First-principles data

Calculations on Ni6Ga4AlSn (I4/mmm) with rMS-RPBEl yield a density of states within about 0.4 eV of the Fermi level of 0.378 states/eV per atom.
Calculations on Ti6Al2InN3 (C2/m) with DFT-PBEsol yield a density of states within about 0.4 eV of the Fermi level of 0.507 states/eV per atom, a shear modulus (Hill average) of 100.7 GPa, a Young's modulus (Hill average) of 249.1 GPa, a highest zone-centre vibration of the computed cell of 625.5 cm⁻¹, an energy of mixing from Ti2InN and Ti2AlN in the R-3m structure of 2.929 meV/atom and a Poisson's ratio (Hill average) of 0.237.
Calculations on Tl4SiGe3P4 (Cm) with r2SCAN+SOC yield a density of states within about 0.4 eV of the Fermi level of 0.039 states/eV per atom.
With DFT-HSE06, we obtain for NbZr5C6 (P-3m1) (constrained to the NbTi5C6 lattice) a density of states within about 0.4 eV of the Fermi level of 0.158 states/eV per atom.
With HSEsol, we obtain for Hf2Pd3Ag (P4mm) a density of states within about 0.4 eV of the Fermi level of 0.305 states/eV per atom.
With DFT (LDA), we obtain for Nb4Pd (Fmmm) a density of states within about 0.4 eV of the Fermi level of 0.998 states/eV per atom.
Calculations on HgScAu2Si2 (Amm2) with DFT (LDA) yield a density of states within about 0.4 eV of the Fermi level of 0.297 states/eV per atom.
Calculations on Zr4Ta4Ag3Au (I4mm) with DFT-HSE06 yield a density of states within about 0.4 eV of the Fermi level of 0.695 states/eV per atom and an energy of mixing from ZrTaAg and ZrTaAu in the P4/nmm structure of -3.400 meV/atom.
With HSEsol, we obtain for PdNiP (P-62m) a density of states within about 0.4 eV of the Fermi level of 0.323 states/eV per atom.
With DFT-HSE06, we obtain for BaCuSn3 (I4mm) a density of states within about 0.4 eV of the Fermi level of 0.252 states/eV per atom.
Calculations on La6Sb3Se2S (C2/m) (-3% [010] uniaxial strain) with DFT-HSE06 yield a density of states within about 0.4 eV of the Fermi level of 0.341 states/eV per atom, an energy relative to the unstrained cell of 15.38 meV/atom and a uniaxial stress, positive in tension of -5.599 GPa.
Calculations on La6AsP3Se2 (C2) (+1.6% equibiaxial strain in (100)) with r2SCAN+SOC yield a density of states within about 0.4 eV of the Fermi level of 0.342 states/eV per atom, an energy relative to the unstrained cell of 5.369 meV/atom and a mean in-plane stress, positive in tension of 1.873 GPa.
With DFT-PBEsol, we obtain for Zr8Fe3Ni (P422) a density of states within about 0.4 eV of the Fermi level of 1.125 states/eV per atom, a shear modulus (Hill average) of 31.72 GPa, a Young's modulus (Hill average) of 87.88 GPa, a highest zone-centre vibration of the computed cell of 260.5 cm⁻¹, an energy of mixing from Zr2Ni and Zr2Fe in the I4/mcm structure of 6.163 meV/atom and a Poisson's ratio (Hill average) of 0.385.
Calculations on TaMnCrS6 (Cm) with DFT-PBEsol yield a density of states within about 0.4 eV of the Fermi level of 0.265 states/eV per atom, a spin polarisation near the Fermi level of 35.49 % and a largest spin moment on one atom of 3.213 μB.
With DFT-HSE06, we obtain for Pd3Al (R-3m) a density of states within about 0.4 eV of the Fermi level of 0.547 states/eV per atom and a highest zone-centre vibration of the computed cell of 243.8 cm⁻¹.
Calculations on Nb10CoIr (C2/m) with DFT-HSE06 yield a density of states within about 0.4 eV of the Fermi level of 0.672 states/eV per atom and a highest zone-centre vibration of the computed cell of 256.7 cm⁻¹.